* H-saturated Si(100)-(2×1) dimer surface, one H per dimer atom, reaction Si-H* + Mn(EtCp)2 → Si-Mn(EtCp)* + EtCpH (ligand exchange on a hydrogen-ended surface), A = 1.18 nm² per surface cell: r2SCAN+rVV10 (remark: its electronic state is in doubt; the saddle covers only a later part of the step) H-C distance at the transition state (a bond that the reaction forms) 1.39 Å, Mn-Si distance at the transition state (a bond that the reaction forms) 2.40 Å, Si-H distance at the transition state (a bond that the reaction breaks) 2.77 Å, Mn-C distance at the transition state (a bond that the reaction breaks, shortest of 5) 2.05 Å, Mn-C distance at the transition state (a bond that the reaction breaks, longest of 5) 2.47 Å, lower bound on the transition state's imaginary frequency 529 cm-1